Calculated properties

ordered PbGe$_{0.25}$Sn$_{0.75}$ (Amm2), -1.6% biaxial strain in the (010) plane by r2SCAN -> lattice constant a 4.627 Å, lattice constant b 9.437 Å, lattice constant c 13.24 Å, density 7.223 g/cm³, mean distance to the nearest neighbour 2.805 Å, shortest distance from Pb to its first shell of neighbours 2.787 Å
Ca1 Se2 Sn1 (R$\bar{3}$m), on the lattice of SrSnSe2 by evGW@r2SCAN -> theoretical band gap 1.72 eV
Ag1 Ga1 Hg2 S2 Se2 (Cm) by evGW0@r2SCAN -> theoretical band gap 0.63 eV
VMn3Ge2C2 (P3m1) by PBEsol (remark: without LO-TO splitting) -> top optical phonon 680 cm-1
NaRuF6 (R-3), +0.5% biaxial strain in the (0001) plane by MS1 -> largest spin moment on one atom 2.170 μB, energy relative to the unstrained cell -0.185 meV/atom, mean in-plane stress, positive in tension 0.045 GPa
NbRu2Al (Fm-3m), +1.6% uniaxial strain along [001], other dimensions held by rMS-RPBEl -> density of states within about 0.2 eV of the Fermi level 0.050 states/eV per atom, energy relative to the unstrained cell 4.527 meV/atom, uniaxial stress, positive in tension 6.552 GPa
Ag2 Ba3 Mg1 (P4/mmm) by PBEsol -> density of states within about 0.4 eV of the Fermi level 0.900 states/eV per atom
GeH3Cl (Cmc21), at 1.5 GPa by G0W0+BSE -> binding energy of the lowest direct exciton 1.012 eV, energy of the lowest bright exciton 6.927 eV, refractive index at 589 nm with excitons 1.778
LuInSe2 (Amm2) by HSE06 (remark: doubtful: the gap is so narrow that the bands may be inverted) -> hole mass (harmonic mean over directions) 0.090 m_e
Bi1 In4 (P$\bar{3}$m1), +1.6% uniaxial strain along [1-100] by PBEsol+D3 -> density of states within about 0.2 eV of the Fermi level 0.440 states/eV per atom
ordered Si$_{0.5}$Sn$_{0.25}$Ge$_{0.25}$ (Cc), -1% uniaxial strain along [001] by PBEsol (remark: without LO-TO splitting) -> top optical phonon 486 cm-1
Ge1 Hf1 O8 Ti2 (Cmmm), on the lattice of HfSn2GeO8 by LDA -> theoretical band gap 1.62 eV